Simulation summary

Within rev-vdW-DF2, the reaction Mo(N(CH3)2)(NH3)* → Mo(HN(CH3)2)(NH2)* on Mo/N-terminated β-Mo2N(001) is found to have a breaking N-H bond distance at the TS of 1.28 Å, a d(N–H) at the transition state for the incipient bond of 1.34 Å, a modulus of the imaginary harmonic frequency of the transition structure on a rigid slab of 1331 cm^-1, a q_Bader(ads) at the TS of 0.09 e and a zero-point energy correction to the forward activation energy of -0.18 eV.